First-principles data

Task: estimate the harmonic transition-state theory on optB88-vdW//rev-vdW-DF2 result for the loss of one H atom from adsorbed N₂H₄ to the Ir(211) surface, leaving NH₂NH* and H*, at a CH₂CHCH₂ precoverage of 1.8 per nm² (cell cross-section 1.09 nm^2) (remark: the same calculation in rev-vdW-DF2 missed its lab check on clean surfaces' barriers).
Answer: 200 °C forward rate constant, log10(k/s⁻¹) 8.6, 300 °C forward rate constant, log10(k/s⁻¹) 9.3, 400 °C forward rate constant, log10(k/s⁻¹) 9.9 and 300 °C reverse rate constant per site at unit coverages, log10(k/s⁻¹) 1.9